Calculated properties

| compound | space group | system | theory | remark | result |
|---|---|---|---|---|---|
| S-adsorbed Al(100) (θ = 18.9 S/nm², initially adsorbate-free surface) | - | 1.27 nm² cell | r2SCAN+rVV10 | a rebuilt layer, which a real surface needn't reach | initial mean Bader charge of surface Al later bonded to 3 added S 0.00 e; average initial length of the Al–Al back bonds left unbroken by the modification, for surface Al atoms that bond to 3 added S 2.858 Å; average length of the unbroken Al–Al back bonds after surface modification, for surface Al atoms with 3 added S attached 2.998 Å |
| tetragonal Ti2CN | I4_1/amd, no. 141 | migration of the Mg(Ti)–v(Ti) pair, an ordered alloy | PBEsol on r2SCAN geometries | the same calculation in r2SCAN missed its lab check; diffusion in real samples may be far faster | activation energy for diffusion including the vacancy formation energy relative to bulk titanium 10.60 eV |
| free-standing 2H-MoS2 monolayer with an adsorbed Re atom | - | - | hybrid DFT (HSE06) | the same atoms are lower as another defect; a hybrid suits the metal reservoir poorly; not checked against measurements | E_f (q = 0) vs. hcp Re 5.86 eV |
| reaction TiCpCl3* → TiCl3* + (Cp)* on Al-terminated Al3Ti(110) precovered with 17.1 Al per nm² | - | 1.4 nm² cell | RPBE//rev-vdW-DF2 | the barrier may be too high, as the path starts above the reactants' lowest state; DFT didn't follow the whole path; the clean surface's value is doubtful; it binds differently on the clean surface | E_TS(covered) − E_TS(clean), both relative to the gas phase 0.53 eV |
| amorphous In-Zn mixed oxide with a molar In-to-Zn ratio of 1:1 | - | O atom (bonded to 2 In and 1 Zn at 1.95 to 2.15 Å), defect-free, quenched sample 5 | LAK on r2SCAN geometries | such values missed their lab check; a learned potential made the glass | ¹⁷O quadrupolar coupling constant C_Q 2.70 MHz |
| (0001) surface of AlN with three fluorine atoms for every four outermost aluminum atoms | - | Si atom (bonded to 4 Cl, and to F of the surface) of intact adsorbed SiCl4, coverage 1.00 per nm² | r2SCAN ΔSCF on r2SCAN+rVV10 geometries | not checked against measurements; the slab has an unscreened polarization field; at best metastable, as a reacted form is lower; a bond of the surface opens | shift in Si 2p3/2 core ionisation energy relative to silicon attached to 4 Cl in SiCl4 gas 0.91 eV; Si 2p3/2 XPS shift due to initial-state effects, relative to Si with 4 bonded Cl neighbors in SiCl4 vapor 2.22 eV; Si 2p3/2 final-state shift (screening part only) vs. Si bonded to 4 Cl in SiCl4(g) -1.31 eV |
| GeSe (amorphous) | - | reaction Ge-Ge + H2O → Ge-OH + H-Ge of one molecule with one Ge-Ge bond, mean over 3 typical bonds | r2SCAN on r2SCAN+rVV10 geometries | the same calculation in r2SCAN+rVV10 missed its lab check on reaction energies; a learned potential made the glass; many such bonds gave no path; at some sites the attacked bond doesn't fully break; at some sites it includes a lasting rearrangement of the glass | energy of the product minus that of the free molecule plus the empty glass 1.02 eV |
| amorphous InGaZnO4 (cooled at 270 K/ps) | - | O atom (bonded to 1 In and 2 Ga; 2.61 Å from the defect) at interstitial H (charge +1; as a hydroxyl; nearest metals Ga at 2.4 Å, Zn at 2.5 Å, Ga at 3.2 Å, Ga at 3.3 Å and In at 3.4 Å) | LAK on r2SCAN geometries | such values missed their lab check; a learned potential made the glass | ¹⁷O quadrupolar coupling constant C_Q 4.61 MHz |